Computed values

BaCuScTe3 (Cmcm) was studied in r²SCAN+SOC (remark: The undoped crystal's own electrons and holes change the coefficient by 10 μV/K or more up to 10¹⁹ per cm³ at 600 K and up to 10¹⁹ at 900 K, and the second set's often at heavier doping and lower temperature too. Those values hang on the gap, and on giving electrons and holes the same relaxation time. r2SCAN usually makes a gap too narrow. HSE06 gives these bands a gap of 0.60 eV), where its undoped conductivity σ divided by scattering time τ at 300 K equals 0.0093 ×10¹⁸ per Ω m s, its undoped conductivity σ divided by scattering time τ at 600 K equals 0.27 ×10¹⁸ per Ω m s and its undoped conductivity σ divided by scattering time τ at 900 K equals 1.1 ×10¹⁸ per Ω m s. Within r²SCAN+SOC, AlSiS (R-3m) (remark: The undoped crystal's own electrons and holes change the coefficient by 10 μV/K or more up to 10¹⁸ per cm³ at 900 K, and the second set's often at heavier doping and lower temperature too. Those values hang on the gap, and on giving electrons and holes the same relaxation time. r2SCAN usually makes a gap too narrow. HSE06 gives these bands a gap of 1.47 eV) is found to have an undoped conductivity σ divided by scattering time τ at 600 K of 0.00025 ×10¹⁸ per Ω m s and an undoped conductivity σ divided by scattering time τ at 900 K of 0.015 ×10¹⁸ per Ω m s. Within r²SCAN+SOC, In2Cu2Te3S (C2) (remark: The undoped crystal's own electrons and holes change the coefficient by 10 μV/K or more up to 10¹⁸ per cm³ at 600 K and up to 10¹⁹ at 900 K, and the second set's often at heavier doping and lower temperature too. Those values, of which some even have their sign reversed, hang on the gap, and on giving electrons and holes the same relaxation time. r2SCAN usually makes a gap too narrow. HSE06 gives these bands a gap of 0.85 eV) is found to have an undoped conductivity σ divided by scattering time τ at 300 K of 0.0016 ×10¹⁸ per Ω m s, an undoped conductivity σ divided by scattering time τ at 600 K of 0.11 ×10¹⁸ per Ω m s and an undoped conductivity σ divided by scattering time τ at 900 K of 0.57 ×10¹⁸ per Ω m s. AuPb2I7 (P-1) was studied in HSE06+SOC, where its undoped electrical conductivity over relaxation time along the best-conducting direction at 600 K equals 0.00017 ×10¹⁸ per Ω m s, its undoped electrical conductivity over relaxation time along the best-conducting direction at 900 K equals 0.017 ×10¹⁸ per Ω m s, its undoped electrical conductivity normalised by relaxation time τ (second principal axis, 600 K) equals 2.9e-05 ×10¹⁸ per Ω m s, its undoped electrical conductivity normalised by relaxation time τ (second principal axis, 900 K) equals 0.0027 ×10¹⁸ per Ω m s, its undoped σ/τ along the least conducting axis at 600 K equals 1.4e-05 ×10¹⁸ per Ω m s and its undoped σ/τ along the least conducting axis at 900 K equals 0.0016 ×10¹⁸ per Ω m s.